CCSD(T)//ωB97X-D3(BJ) run on gas-phase dissociative electron attachment e⁻ + Hmmp → CH3OCH2C(CH3)2 + OH⁻, parent molecule: 1-methoxy-2-methyl-2-propanol (remark: not checked against measurements) finished: thermodynamic threshold energy at 0 K = 2.39 eV